Compound  Symmetry  Method  Density of states within about 0.2 eV of the Fermi level [states/eV per atom]  Shear modulus (Hill average) [GPa]  Young's modulus (Hill average) [GPa]  Elastic constant C11 [GPa]  Elastic constant C12 [GPa]  Elastic constant C44 [GPa]
cubic Ti3TaC  No. 221  N12  1.014  77.67  203.4  286.6  123.9  75.31